Within GGA-PBEsol, BeCu2SnTe4 (I-4) (uniaxial strain ε = -0.8% along [100]) is found to have a lowest optical phonon at the zone centre (negative if imaginary) of 55.44 cm⁻¹.

IrIn6 (P4/mmm) (+1.5% biaxial strain in the (110) plane) was studied in GGA-PBEsol, where its lowest optical phonon at the zone centre (negative if imaginary) equals 24.57 cm⁻¹.

Hf2Sn (P6_3/mmc) was studied in HISS, where its lowest optical phonon at the zone centre (negative if imaginary) equals 69.94 cm⁻¹.

Within GGA-PBEsol, SrIrRhO6 (P312) is found to have a lowest optical phonon at the zone centre (negative if imaginary) of 116.9 cm⁻¹.

TaRhNiLi (I-4m2) (on the lattice of TaRhNiCu) was studied in r²SCAN, where its lowest optical phonon at the zone centre (negative if imaginary) equals 149.1 cm⁻¹.

NaLi2MoF6 (R-3) (-3% uniaxial strain along [0001]) was studied in r²SCAN, where its lowest optical phonon at the zone centre (negative if imaginary) equals 118.5 cm⁻¹.

WTiC (P-3m1) was studied in PET-MAD-S 1.6 (machine-learned potential), where its lowest optical phonon at the zone centre (negative if imaginary) equals 55.89 cm⁻¹.

Within SevenNet-l3i5 (machine-learned potential), Rb5AuO2Te (P4/mmm) is found to have a lowest optical phonon at the zone centre (negative if imaginary) of 34.24 cm⁻¹.

Within WC, PdNiO2 (R-3m) is found to have a lowest optical phonon at the zone centre (negative if imaginary) of 141.8 cm⁻¹.

Within GGA-PBEsol, Ti4RhAu (P4/mmm) is found to have a lowest optical phonon at the zone centre (negative if imaginary) of 76.01 cm⁻¹.

CuSn2GaO4 (C2/m) (under uniaxial strain of +3% in the [001] direction, other dimensions fixed) was studied in r²SCAN, where its lowest optical phonon at the zone centre (negative if imaginary) equals 67.79 cm⁻¹.

Within GGA-PBEsol, PdMgSn (F-43m) is found to have a lowest optical phonon at the zone centre (negative if imaginary) of 155.4 cm⁻¹.